Computed values

Task: estimate the PBE0-D3(BJ) on r²SCAN+rVV10 geometries result for the reaction B-N + H2S → B-SH + H-N of one molecule with one B-N bond in amorphous sp²-BN (at one 1.42 Å bond picked as typical, with the attacked B bonded to 3 N, and the leaving N to 3 B at angles of 102° and 115° to the bond) (remark: the same calculation in r2SCAN+rVV10 missed its lab check on reaction energies; the glass is a bond-switching model; the attacked bond doesn't fully break).
Answer: reaction energy relative to the gas-phase molecule and the pristine glass (negative = exothermic) 0.55 eV